Computed values

| formula | functional | remark | hopping rate per path in the easiest direction at 25 °C [s⁻¹] | hopping rate per path in the easiest direction at 100 °C [s⁻¹] | hopping rate per path in the easiest direction at 250 °C [s⁻¹] | hopping rate per path in the easiest direction at 400 °C [s⁻¹] |
|---|---|---|---|---|---|---|
| a single Ir adatom on Ir(110) | transition-state theory on RPBE with PBEsol's prefactor | the same calculation in r2SCAN+rVV10 missed its lab check on barriers | 0.00013 | 0.21 | 910 | 94000 |